DFT results

SnCd₅O₆ [P31m]
functional: DFT-PBEsol
near-Fermi-level density of states (DOS, window half-width ≈ 0.4 eV): 0.110 states/eV per atom

Al₂PSb [P4/mmm], under 1.5 GPa
functional: WC
near-Fermi-level density of states (DOS, window half-width ≈ 0.2 eV): 0.501 states/eV per atom

MnGa2Se4 [I-42m]
functional: DFT-PBEsol
remark: doubtful: it includes the strain energy of another functional's geometry
formation energy per atom: -0.47 eV/atom

InAsNi2O6 [R3], on the lattice of InSbNi2O6
functional: DFT-PBE
max. atomic spin moment ms: 1.451 μ_B